First-principles data

With DFT (r2SCAN), we obtain for Hf2NiP (space group P21/m) (remark: metallic, and in good metals electrons carry most of the heat) a bulk over shear modulus of 1.70, a longitudinal sound speed of 5.22 km/s, a transverse sound speed of 3.00 km/s, a mean sound speed of 3.33 km/s, a Debye temperature of 393 K and a minimum lattice thermal conductivity of 0.98 W/(m K).
With DFT (r2SCAN), we obtain for orthorhombic SmMnSi<sub>2</sub> (space group Cmcm) (remark: metallic, and in good metals electrons carry most of the heat) a bulk over shear modulus of 1.27, a longitudinal sound speed of 5.51 km/s, a transverse sound speed of 3.41 km/s, a mean sound speed of 3.76 km/s, a Debye temperature of 428 K and a minimum lattice thermal conductivity of 1.0 W/(m K).
With DFT (r2SCAN), we obtain for orthorhombic YSc<sub>2</sub>Rh (space group Pnma) (remark: metallic, and in good metals electrons carry most of the heat) a bulk over shear modulus of 3.79, a longitudinal sound speed of 4.35 km/s, a transverse sound speed of 1.92 km/s, a mean sound speed of 2.17 km/s, a Debye temperature of 226 K and a minimum lattice thermal conductivity of 0.56 W/(m K).
With DFT (r2SCAN), we obtain for Sr2ScNi3As4 (space group P-4m2) (remark: metallic, and in good metals electrons carry most of the heat) a bulk over shear modulus of 1.89, a longitudinal sound speed of 4.84 km/s, a transverse sound speed of 2.70 km/s, a mean sound speed of 3.00 km/s, a Debye temperature of 336 K and a minimum lattice thermal conductivity of 0.81 W/(m K).
Calculations on cubic K<sub>3</sub>SbTe<sub>3</sub> (space group P2<sub>1</sub>3) with r²SCAN+rVV10 yield a bulk over shear modulus of 1.74, a longitudinal sound speed of 2.49 km/s, a transverse sound speed of 1.42 km/s, a mean sound speed of 1.58 km/s, a Debye temperature of 138 K and a minimum lattice thermal conductivity of 0.26 W/(m K).
With DFT (r2SCAN), we obtain for rhombohedral Ag<sub>5</sub>IO<sub>6</sub> (pentasilver orthoperiodate) (space group R-3c) a bulk over shear modulus of 6.27, a longitudinal sound speed of 3.99 km/s, a transverse sound speed of 1.45 km/s, a mean sound speed of 1.64 km/s, a Debye temperature of 205 K and a minimum lattice thermal conductivity of 0.67 W/(m K).
Calculations on triclinic C<sub>14</sub>H<sub>10</sub>CdN<sub>6</sub>S<sub>2</sub> (space group P-1) with r²SCAN+rVV10 yield a bulk over shear modulus of 1.79, a longitudinal sound speed of 3.75 km/s, a transverse sound speed of 2.12 km/s, a mean sound speed of 2.36 km/s, a Debye temperature of 312 K and a minimum lattice thermal conductivity of 0.88 W/(m K).
Calculations on orthorhombic Bi<sub>2</sub>MoO<sub>6</sub> (space group Pca2<sub>1</sub>) with DFT (r2SCAN) yield a bulk over shear modulus of 1.00, a longitudinal sound speed of 3.64 km/s, a transverse sound speed of 2.38 km/s, a mean sound speed of 2.61 km/s, a Debye temperature of 323 K and a minimum lattice thermal conductivity of 0.81 W/(m K).
With DFT (r2SCAN), we obtain for CaMg5Rh2 (space group Immm) (remark: metallic, and in good metals electrons carry most of the heat) a bulk over shear modulus of 2.20, a longitudinal sound speed of 4.74 km/s, a transverse sound speed of 2.52 km/s, a mean sound speed of 2.82 km/s, a Debye temperature of 303 K and a minimum lattice thermal conductivity of 0.71 W/(m K).
Calculations on tetragonal La<sub>2</sub>Pt<sub>4</sub>Al<sub>3</sub>Sn (space group P-4m2) with DFT (r2SCAN) (remark: metallic, and in good metals electrons carry most of the heat) yield a bulk over shear modulus of 4.41, a longitudinal sound speed of 3.96 km/s, a transverse sound speed of 1.65 km/s, a mean sound speed of 1.87 km/s, a Debye temperature of 204 K and a minimum lattice thermal conductivity of 0.54 W/(m K).
Calculations on orthorhombic CaCu<sub>4</sub>Ga (space group Cmmm) with DFT (r2SCAN) (remark: metallic, and in good metals electrons carry most of the heat) yield a bulk over shear modulus of 2.24, a longitudinal sound speed of 4.90 km/s, a transverse sound speed of 2.59 km/s, a mean sound speed of 2.90 km/s, a Debye temperature of 348 K and a minimum lattice thermal conductivity of 0.91 W/(m K).
Calculations on orthorhombic ZnPd<sub>2</sub>PtO<sub>6</sub> (space group Cmmm) with DFT (r2SCAN) yield a bulk over shear modulus of 3.33, a longitudinal sound speed of 5.77 km/s, a transverse sound speed of 2.67 km/s, a mean sound speed of 3.01 km/s, a Debye temperature of 402 K and a minimum lattice thermal conductivity of 1.2 W/(m K).
With DFT (r2SCAN), we obtain for orthorhombic Mn<sub>2</sub>GaV<sub>2</sub>Se<sub>8</sub> (space group Imm2) (remark: metallic, and in good metals electrons carry most of the heat) a bulk over shear modulus of 1.90, a longitudinal sound speed of 4.04 km/s, a transverse sound speed of 2.25 km/s, a mean sound speed of 2.50 km/s, a Debye temperature of 266 K and a minimum lattice thermal conductivity of 0.60 W/(m K).
With r²SCAN+rVV10, we obtain for monoclinic Ta<sub>2</sub>SiTe<sub>4</sub> (space group P2<sub>1</sub>/c) a bulk over shear modulus of 1.47, a longitudinal sound speed of 3.11 km/s, a transverse sound speed of 1.85 km/s, a mean sound speed of 2.05 km/s, a Debye temperature of 207 K and a minimum lattice thermal conductivity of 0.44 W/(m K).
Calculations on BaLa5Te6 (space group C2/m) with r²SCAN+rVV10 (remark: metallic, and in good metals electrons carry most of the heat) yield a bulk over shear modulus of 2.18, a longitudinal sound speed of 3.75 km/s, a transverse sound speed of 2.00 km/s, a mean sound speed of 2.23 km/s, a Debye temperature of 203 K and a minimum lattice thermal conductivity of 0.40 W/(m K).
Calculations on monoclinic HfTaPt<sub>4</sub> (space group C2/m) with DFT (r2SCAN) (remark: metallic, and in good metals electrons carry most of the heat) yield a bulk over shear modulus of 2.83, a longitudinal sound speed of 4.27 km/s, a transverse sound speed of 2.09 km/s, a mean sound speed of 2.35 km/s, a Debye temperature of 274 K and a minimum lattice thermal conductivity of 0.72 W/(m K).
Calculations on orthorhombic YGe<sub>2</sub> (space group Cmcm) with DFT (r2SCAN) (remark: metallic, and in good metals electrons carry most of the heat) yield a bulk over shear modulus of 1.58, a longitudinal sound speed of 4.91 km/s, a transverse sound speed of 2.88 km/s, a mean sound speed of 3.19 km/s, a Debye temperature of 341 K and a minimum lattice thermal conductivity of 0.77 W/(m K).
With r²SCAN+rVV10, we obtain for orthorhombic Ba<sub>2</sub>InGaS<sub>5</sub> (space group Cmc2<sub>1</sub>) a bulk over shear modulus of 2.45, a longitudinal sound speed of 4.06 km/s, a transverse sound speed of 2.09 km/s, a mean sound speed of 2.34 km/s, a Debye temperature of 237 K and a minimum lattice thermal conductivity of 0.53 W/(m K).
With DFT (r2SCAN), we obtain for tetragonal Ti<sub>4</sub>GaAs (space group P4/mcc) (remark: metallic, and in good metals electrons carry most of the heat) a bulk over shear modulus of 1.46, a longitudinal sound speed of 6.68 km/s, a transverse sound speed of 4.00 km/s, a mean sound speed of 4.42 km/s, a Debye temperature of 521 K and a minimum lattice thermal conductivity of 1.3 W/(m K).
With DFT (r2SCAN), we obtain for cubic V<sub>6</sub>GeSb (space group Pm-3) (remark: metallic, and in good metals electrons carry most of the heat) a bulk over shear modulus of 2.43, a longitudinal sound speed of 6.34 km/s, a transverse sound speed of 3.27 km/s, a mean sound speed of 3.66 km/s, a Debye temperature of 451 K and a minimum lattice thermal conductivity of 1.2 W/(m K).
Calculations on Pd4Pt2Zn (space group C2/m) with DFT (r2SCAN) (remark: metallic, and in good metals electrons carry most of the heat) yield a bulk over shear modulus of 3.52, a longitudinal sound speed of 4.43 km/s, a transverse sound speed of 2.01 km/s, a mean sound speed of 2.26 km/s, a Debye temperature of 275 K and a minimum lattice thermal conductivity of 0.78 W/(m K).
With DFT (r2SCAN), we obtain for orthorhombic Zr<sub>3</sub>Ru (space group Immm) (remark: metallic, and in good metals electrons carry most of the heat) a bulk over shear modulus of 1.99, a longitudinal sound speed of 5.06 km/s, a transverse sound speed of 2.78 km/s, a mean sound speed of 3.10 km/s, a Debye temperature of 339 K and a minimum lattice thermal conductivity of 0.80 W/(m K).
Calculations on monoclinic Cr<sub>2</sub>TaTe<sub>6</sub> (space group C2/m) with r²SCAN+rVV10 (remark: metallic, and in good metals electrons carry most of the heat) yield a bulk over shear modulus of 2.07, a longitudinal sound speed of 2.68 km/s, a transverse sound speed of 1.46 km/s, a mean sound speed of 1.62 km/s, a Debye temperature of 160 K and a minimum lattice thermal conductivity of 0.34 W/(m K).
With r²SCAN+rVV10, we obtain for monoclinic K<sub>3</sub>BP<sub>2</sub> (space group C2/c) a bulk over shear modulus of 2.28, a longitudinal sound speed of 4.33 km/s, a transverse sound speed of 2.28 km/s, a mean sound speed of 2.55 km/s, a Debye temperature of 249 K and a minimum lattice thermal conductivity of 0.53 W/(m K).
Calculations on Sc6GeAs2Se3 (space group C2/m) with DFT (r2SCAN) (remark: metallic, and in good metals electrons carry most of the heat) yield a bulk over shear modulus of 1.48, a longitudinal sound speed of 5.78 km/s, a transverse sound speed of 3.45 km/s, a mean sound speed of 3.82 km/s, a Debye temperature of 414 K and a minimum lattice thermal conductivity of 0.94 W/(m K).
With DFT (r2SCAN), we obtain for cubic IrSnGe (space group F-43m) (remark: metallic, and in good metals electrons carry most of the heat) a bulk over shear modulus of 5.50, a longitudinal sound speed of 3.98 km/s, a transverse sound speed of 1.52 km/s, a mean sound speed of 1.73 km/s, a Debye temperature of 191 K and a minimum lattice thermal conductivity of 0.54 W/(m K).
Calculations on BaYCr2O8 (space group C2) with r²SCAN+U yield a bulk over shear modulus of 2.38, a longitudinal sound speed of 4.77 km/s, a transverse sound speed of 2.48 km/s, a mean sound speed of 2.77 km/s, a Debye temperature of 320 K and a minimum lattice thermal conductivity of 0.81 W/(m K).
With DFT (r2SCAN), we obtain for tetragonal VPd<sub>4</sub>Pt<sub>4</sub> (space group I4/mmm) (remark: metallic, and in good metals electrons carry most of the heat) a bulk over shear modulus of 3.13, a longitudinal sound speed of 4.58 km/s, a transverse sound speed of 2.17 km/s, a mean sound speed of 2.44 km/s, a Debye temperature of 296 K and a minimum lattice thermal conductivity of 0.82 W/(m K).
With r²SCAN+U, we obtain for monoclinic Ba<sub>3</sub>CrSn<sub>2</sub>O<sub>9</sub> (space group C2/m) a bulk over shear modulus of 1.53, a longitudinal sound speed of 6.59 km/s, a transverse sound speed of 3.90 km/s, a mean sound speed of 4.32 km/s, a Debye temperature of 541 K and a minimum lattice thermal conductivity of 1.4 W/(m K).
With DFT (r2SCAN), we obtain for monoclinic K<sub>2</sub>HfF<sub>6</sub> (potassium hafnium fluoride) (space group C2/c) a bulk over shear modulus of 2.12, a longitudinal sound speed of 4.05 km/s, a transverse sound speed of 2.18 km/s, a mean sound speed of 2.43 km/s, a Debye temperature of 299 K and a minimum lattice thermal conductivity of 0.80 W/(m K).
Calculations on monoclinic TaNi<sub>2</sub>S<sub>3</sub> (space group P2<sub>1</sub>/m) with r²SCAN+rVV10 (remark: metallic, and in good metals electrons carry most of the heat) yield a bulk over shear modulus of 1.90, a longitudinal sound speed of 3.63 km/s, a transverse sound speed of 2.02 km/s, a mean sound speed of 2.25 km/s, a Debye temperature of 261 K and a minimum lattice thermal conductivity of 0.65 W/(m K).
Calculations on monoclinic SnAs<sub>2</sub>O<sub>7</sub> (space group P2<sub>1</sub>/c) with DFT (r2SCAN) yield a bulk over shear modulus of 1.04, a longitudinal sound speed of 4.32 km/s, a transverse sound speed of 2.80 km/s, a mean sound speed of 3.08 km/s, a Debye temperature of 380 K and a minimum lattice thermal conductivity of 0.95 W/(m K).